crystal & space group & system & functional & remark & result \\
\hline
bare Ru(0001) & - & inhibitor layer of butylamine (bound by BuNH2 → C4H10N* + ½ H2), 1.57 nm² cell & rev-vdW-DF2//r2SCAN+rVV10 & r2SCAN+rVV10 missed its lab check on layers' densities and losses & stepwise reaction energy per added molecule for a coverage increase from 0 to 0.6 molecules/nm² -1.25 eV; stepwise reaction energy per added molecule for a coverage increase from 0.6 to 1.3 molecules/nm² -1.00 eV; stepwise reaction energy per added molecule for a coverage increase from 1.3 to 1.9 molecules/nm² -0.87 eV; stepwise reaction energy per added molecule for a coverage increase from 1.9 to 2.5 molecules/nm² -0.61 eV; stepwise reaction energy per added molecule for a coverage increase from 2.5 to 3.2 molecules/nm² -0.04 eV \\
Cu & Fm-3m & iodine hopping between interstitial positions, at rest I takes a site of Cu and pushes that atom out, under 1 bar of I2, as if the solution stayed dilute and no compound formed & r2SCAN+rVV10 + harmonic transition-state theory on rescaled r2SCAN geometries and vibrations & not checked against measurements; the small cell strains the interstitial, raising its energy; the small cell strains the saddle, raising its energy & log₁₀ of the permeability Φ (atoms m⁻¹ s⁻¹) at 100 °C -82.0; log₁₀ of the permeability Φ (atoms m⁻¹ s⁻¹) at 400 °C -37.4; log₁₀ of the permeability Φ (atoms m⁻¹ s⁻¹) at 800 °C -16.7 \\
freestanding (111)-oriented nonpolar Pbcn HfO2 thin film with a thickness of 3 cation layers & - & orientation given in the axes of a 4.9 × 5.7 × 5.2 Å cell, both faces clean & one-shot HSE06 on r2SCAN+rVV10 orbitals and geometries & not checked against measurements & energy of the parent bulk crystal relative to the bulk monoclinic (P21/c) phase 65.4 meV per cation \\
amorphous InGaZnO4 cooled from the melt at 3 K/ps & - & Zn atom (bonded to 4 O; 3.54 Å from the defect) at interstitial H (charge +1; as a hydroxyl; nearest metals Ga at 2.3 Å, In at 2.5 Å, In at 2.8 Å, In at 3.1 Å and Zn at 3.2 Å) & LAK on r2SCAN geometries & such values missed their lab check; a learned potential made the glass & ⁶⁷Zn NQCC (C_Q) -16.6 MHz \\
the gas-phase oxidative addition Rh(CH2CHCH2)(CO) + NH3 → RhH(CH2CHCH2)(NH2)(CO) & - & - & ωB97M-V//ωB97X-D3(BJ) & this method missed its lab check on activation energies & activation enthalpy at 298 K relative to the separated reactants on the singlet surface 29.9 kJ mol⁻¹ \\
amorphous indium gallium zinc oxide with an atomic ratio of In:Ga:Zn = 3:1:1 & - & 14 O atoms (those within 4 Å of the defect) at an O vacancy holding one H (charge -1; as H on metal; the missing O was bonded to 3 In; nearest metals In at 1.8 Å, In at 1.9 Å, In at 2.1 Å, Ga at 3.5 Å and In at 3.7 Å) & r2SCAN meta-GGA & not checked against measurements; a learned potential made the glass; it may ionize in a larger cell; metals trap two of the electrons, and in HSE06 such forms are almost never as stable as charge +1; without the cell's charged background, about 0.2 eV higher per unit of positive charge & mean O 1s ΔBE (initial state, same atoms, defective minus defect-free) -0.04 eV \\
gas-phase reaction Hf(OH)(OMe)3 → Hf(OMe)3 + OH & - & - & PBE0-D3(BJ) & - & initial-state Hf-O bond length for the ligand that is lost 1.934 angstrom; total Wiberg-Mayer bond order to the dissociating ligand 0.96; relaxed bond force constant k_relaxed for the bond that dissociates 250 N/m; Bader charge of the leaving ligand in the reactant -0.69 e; De (frozen fragment geometries) 551 kJ mol⁻¹ \\
platinum (111) substrate carrying an adsorbed layer of atomic iodine & - & supercell area of 1.29 nm² & rev-vdW-DF2 & - & work function at a coverage of 3.1 per nm² 4.77 eV; average Bader charge per adsorbate at a coverage of 3.1 nm⁻² 0.09 e; work function at a coverage of 3.9 per nm² 4.70 eV; average Bader charge per adsorbate at a coverage of 3.9 nm⁻² 0.07 e; work function at a coverage of 4.7 per nm² 4.68 eV; average Bader charge per adsorbate at a coverage of 4.7 nm⁻² 0.05 e \\
single Sn atom on freestanding single-vacancy (SV) graphene, one C atom removed & - & - & r2SCAN+rVV10 & this method missed its lab check & E_ads at the most favorable site, referenced to the isolated atom, positive for binding 4.62 eV; transition-state energy relative to the isolated atom, for passage through the sheet -0.14 eV; most favourable site energy per Sn atom relative to bulk Sn -1.23 eV; energy change on moving one Sn atom from the bulk to the transition state for crossing the sheet 3.25 eV; energy change from an adatom on the pristine sheet to the most stable site -4.16 eV; ΔETS for passing through the sheet (ref. adatom on pristine sheet) 0.32 eV \\
a C dangling bond (backed by three Si) near the interface of SiO2 on 4H-SiC(11-20) & - & 0.9 Å into the 4H-SiC from interface 1, Fermi level at the VBM of 4H-SiC, against H2 molecules & HISS & one site in one model; not checked against measurements & E^f (q = +1), H-passivated site as reference 2.32 eV; E^f (q = 0), H-passivated site as reference 2.23 eV; E^f (q = -1), H-passivated site as reference 4.56 eV \\
loss of one H atom from adsorbed CH2CCH2 to the Al/Rh-terminated RhAl(110) surface, leaving CH2CCH* and H* & - & - & RPBE//rev-vdW-DF2 & - & reaction barrier measured from the adsorbed reactant 0.77 eV; transition-state energy relative to the gas-phase reactant 0.12 eV \\
a-Hf2Si2O5N2 & - & reaction Si-N + NH3 → Si-NH2 + H-N of one molecule with one Si-N bond, single representative site, d(Si–N) = 1.69 Å, attacked Si coordination: 2 O + 2 N, leaving N coordination: 3 Si, ∠Si–N–Si = 120° and 151° to the breaking bond & r2SCAN on r2SCAN+rVV10 geometries & the same calculation in r2SCAN+rVV10 missed its lab check on reaction energies; a learned potential made the glass; other bonds change too; the search is unsure in glasses with a metal; the attacked bond doesn't fully break & energy of reaction from the separated gas molecule and glass, negative when energetically favored 1.73 eV \\
isolated neutral Na–Ca atom pair & - & lowest-energy state found, classical scattering from the repulsive branch, as a function of c.m. collision energy & scalar-relativistic MP2 & not checked against measurements & momentum-transport cross section for collisions at 100 eV 2.98 Å²; momentum-transport cross section for collisions at 300 eV 1.50 Å²; momentum-transport cross section for collisions at 1000 eV 0.689 Å²; momentum-transport cross section for collisions at 3000 eV 0.285 Å² \\
ScSi & Cmcm & vacant scandium site & RPBE + dilute-defect thermodynamics with r2SCAN vibrations & the same calculation in r2SCAN missed its lab check on diffusion in compounds & log10 of the equilibrium defect concentration per lattice site at 400 °C in the stoichiometric crystal -13.8; log10 of the equilibrium defect site fraction (per lattice site) at 400 °C, 0.2 at.% Sc excess -25.3; log10 of the equilibrium defect site fraction (per lattice site) at 400 °C, 0.2 at.% Si excess -6.3 \\
bare RuAl(110) & - & N atom (in C6H18N3Sn; bonded to 2 C and Sn; one of 2 alike) of reacted Sn(NMe2)4 (split into C6H18N3Sn (on Al and Ru) and C2H6N (on Al and Ru)), coverage 1.00 per nm² & PBEsol ΔSCF on r2SCAN+rVV10 geometries & not checked against measurements; other products may be lower & N 1s binding energy shift with respect to N bound to 2 C and one Sn in gas-phase TDMASn after adding the work function of the adsorbate-free surface -0.96 eV \\
α-cristobalite SiO2(101) surface with 4.9 single silanol groups per nm² & - & C atom (in C6H15HfO3; bonded to H, O and 2 C; one of 2 alike) of the adsorbed product of the step O-Hf(OiPr)3* + H2O → O-Hf(OH)(OiPr)2* + iPrOH (earlier: Hf(OiPr)4 monomer binds at O-H and loses OiPr as iPrOH), coverage = 0.61/nm2 & HSE06 ΔSCF on r2SCAN+rVV10 geometries & its lab check passed, but had no case like this; the product may have lower forms & C 1s XPS binding energy referred to the vacuum level of the surface before adsorption and calibrated to a single measured peak 292.05 eV \\
MoOBr2/Mo(111) adsorption system & - & - & detailed balance with unit sticking on optB88-vdW//rev-vdW-DF2 & the same calculation in rev-vdW-DF2 missed its lab check on binding energies & log10(kd/s⁻¹) for desorption at 200 °C -49.9; log10(kd/s⁻¹) for desorption at 300 °C -37.9; log10(kd/s⁻¹) for desorption at 400 °C -29.5 \\
amorphous indium gallium zinc oxide with an atomic ratio of In:Ga:Zn = 4:1:1 & - & Ga atom (bonded to 5 O; 2.70 Å from the defect) at interstitial H (charge +1; as a hydroxyl; nearest metals In at 2.7 Å, Ga at 2.7 Å, In at 2.7 Å, In at 2.8 Å and In at 2.9 Å) & LAK on r2SCAN geometries & such values missed their lab check; a learned potential made the glass & nuclear quadrupole coupling constant C_Q of ⁷¹Ga -15.7 MHz \\
TaHF4* + H* -> TaF4* + H2* step on the Al-terminated Al3Ta(110) slab & - & - & optB88-vdW//rev-vdW-DF2 & this method puts whole depositions too far uphill & energy of reaction with all species adsorbed separately 0.15 eV \\
CoP2 & P21/c & - & optB88-vdW//rev-vdW-DF2 & not checked against measurements & heat of formation at 298 K from solid cobalt and black phosphorus, with harmonic phonons -0.539 eV atom⁻¹ \\
Si2N2O & Cmc21 & hydrogen interstitial, charge 0, spin 1/2, about Cs symmetry, nucleus: N with 3 Si at 1.72 to 1.73 Å, 2.55 Å from the atom with the most spin, mean of 2 alike & HSE06 hybrid DFT & this charge is never the stable one & p-orbital spin population in the atom's PAW sphere 0.021 electrons \\
first intermediate in the aqueous cleavage of the Si-O bond of Si(OSiH3)2(NH2)-OSiH3 (a cluster model of silicon oxynitride) by HF with H3O⁺ & - & 3 further explicit waters, etchant at 1 mol/L, its parts already together, associative path; at this point: adduct & B3LYP-D4/C-PCM & - & r(Si–O_leaving) 1.668 angstrom; internuclear separation R(Si–F) of the new bond 1.725 angstrom; angle of the new bond relative to the bond to the leaving group 91 ° \\
gas-phase dissociative electron attachment e⁻ + APTES → CH3CH2OSi(CH2CH2CH2)(OCH2CH3)2 + NH2⁻ & - & parent molecule: (3-aminopropyl)triethoxysilane & ωB97M-V//ωB97X-D3(BJ) & not checked against measurements & thermochemical threshold at 0 K 2.99 eV \\
2H-WS2 (space group P63/mmc) doped with 2.3×10²¹ cm⁻³ tantalum occupying 12.5% of the tungsten sites & - & layered bulk, neutral dopants in a periodic supercell, undoped r2SCAN+rVV10 lattice parameters, without SOC & r2SCAN on r2SCAN+rVV10 geometries & the same calculation in HSE06 missed its lab check & plasma effective mass of holes (undoped host, rigid bands, same carrier density) 0.852 m₀; unscreened Drude plasma frequency of the pure host with equivalent rigid-band hole doping 1.93 eV \\